{"compound": "aqueous cleavage of the Si-Si bond of SiF-Si under the dimer of a nine-atom cage cut from Si(100) and capped with H (a cluster model of silicon) by water", "system": "microsolvated by 3 additional waters, in pure water, direct adduct-free channel", "method": "r²SCAN-D4/SMD//B3LYP-D4", "remark": "this method missed its lab check", "Gibbs free energy of the reactant complex relative to the separated reactants at 25 °C [kJ/mol]": 23.6, "relative free energy of the post-cleavage intermediate carrying a new group on its center (25 °C, sum of isolated reactants set to zero) [kJ/mol]": 66.5, "ΔG‡ of TS2 (2 H transfers) measured from the separated reactants at 25 °C [kJ/mol]": 58.0, "ΔG(separated reactants → product complex) at 25 °C [kJ/mol]": -68.2}